Formula	Symmetry	Case	Method	Remark	Result
Ge1 Si7	C2/m	-	HSE	doubtful	calculated widest gap near the Fermi level 0.935 eV; calculated gap between filled and empty levels 0.935 eV
Bi1 F4 Li1	I41/a	-	r²SCAN	-	formation energy -2.80 eV per atom
Ba1 Bi1 O6 Rh1	P312	neutral barium self-interstitial, 27-atom supercell, referenced to the pure elements	MACE-MPA-0 (machine-learned potential)	-	formation energy -4.34 eV
Cd1 Mg2 Te4 Zn1(11-20) slab	R3m	9.0 Å slab	HSE	-	ionization energy 6.06 eV
Ag1 Ba2 C1 Ir1	P4/mmm	neutral iridium monovacancy, 30-atom supercell, referenced to the pure elements	GGA-PBEsol	-	formation energy 3.13 eV
Fe6 Ga1 Ge1	Fm-3m	-	r²SCAN	-	volume 12.1 Å³ per atom
Mn3 P1(100) slab	I-4	8.8 Å slab	HSE	-	magnetic moment 2.42 μB per atom
Ag3 Ga1 Mg1 Zn1	P21/m	-	HSE	doubtful: it includes the strain energy of another functional's geometry	formation energy -0.07 eV per atom
Al2 Mg1 Se4	I-4	arsenic at the selenium position, substitution level 1/20	GGA-PBEsol	-	calculated widest gap near the Fermi level 1.501 eV; calculated gap between filled and empty levels 0.620 eV
RhPt2B	Pmmn	-	SevenNet-l3i5 (machine-learned potential)	-	lowest optical phonon at the zone centre (negative if imaginary) 46.15 cm⁻¹
Au1 Cu6 Mn1	P-6m2	-	GGA-PBEsol	not the ground state	density of states within about 0.4 eV of the Fermi level 0.458 states/eV per atom; spin polarisation near the Fermi level -29.76 %; largest spin moment on one atom 3.704 μB
Bi1 C2 V5 Zr6	R3m	dopants far apart	HSE	-	density of states within about 0.4 eV of the Fermi level 0.824 states/eV per atom
beta-TeO3	-	tantalum at the tellurium position, doped with 6.25% tantalum	r²SCAN	-	lattice constant a 4.967 Å; lattice constant c 13.13 Å; mean distance from the doped site to its 6 nearest neighbours 1.957 Å; change in volume per atom 1.265 %
As1 Hg1 Sb1(11-20) slab	P3m1	4.0 Å slab	r²SCAN	-	surface energy 0.19 J/m²
Ir3 Y5	P63/mcm	calcium at the yttrium position (14-fold site), substitution level 1/20	r2SCAN+rVV10	-	density of states within about 0.4 eV of the Fermi level 0.632 states/eV per atom
As1 Ca1 H1 Mn1	P4/nmm	neutral hydrogen monovacancy, 32-atom supercell, referenced to the pure elements	SOGGA	doubtful: it includes the strain energy of another functional's geometry	formation energy 0.76 eV